Compound  Case  Theory  Remark  Result
the gas-phase dissociation BF(NH3) → B(NH3) + F  -  r2SCAN-D4//ωB97X-D3(BJ)  not checked against measurements  bond dissociation energy at 0 K 7.06 eV
methylated amorphous SiO2 (a model of SiOCH), with 2.8 Si-CH3 and 1.4 OH per nm²  reaction OH* + PhSH → SPh* + H2O (PhSH = benzenethiol), 1.45 nm² cell, gas at 10 Pa  transition-state theory on optB88-vdW//r2SCAN+rVV10  r2SCAN+rVV10 missed its lab check on sticking probabilities; one patch of a glass that a learned potential made; the slab may have a lower form  log10 of the net rate per site in s⁻¹, ignoring competing reactions (150 °C) -12.3; log10 of the net rate per site in s⁻¹, ignoring competing reactions (250 °C) -10.2; log10 of the net rate per site in s⁻¹, ignoring competing reactions (350 °C) -8.7; log10 of the net rate per site in s⁻¹, ignoring competing reactions (450 °C) -7.6
a-InGaZnO (In:Ga:Zn = 1:3:6)  Ga atom (bonded to 4 O at 1.83 to 1.86 Å), quenched, defect-free, sample ID 4  HSE06 on r2SCAN geometries  such values missed their lab check; a learned potential made the glass  quadrupole coupling C_Q of ⁷¹Ga 18.5 MHz
the gas-phase dissociative ionization e⁻ + SnS2 → SnS + S⁺ + 2 e⁻  -  CCSD(T)//ωB97X-D3(BJ)  not checked against measurements  thermochemical threshold energy at 0 K 12.53 eV